Calculated properties

When Ta5Ge (Cmmm) (on the lattice of Ta5Sn) is calculated with PBEsol, the average DOS within approximately ±0.2 eV of the Fermi level is 0.753 states/eV per atom.

When LaAu₄Sn (P6/mmm) is calculated with r²SCAN+SOC, the average DOS within approximately ±0.2 eV of the Fermi level is 0.470 states/eV per atom.

When ordered TiRh₂Si₀.₅Ge₀.₅ (Cmmm) (biaxial ε∥ = +0.75%, (001) plane) is calculated with LDA, the average DOS within approximately ±0.2 eV of the Fermi level is 0.473 states/eV per atom.

When RuIrNiAl₃ (P4mm) is calculated with LDA+SOC, the average DOS within approximately ±0.2 eV of the Fermi level is 0.273 states/eV per atom.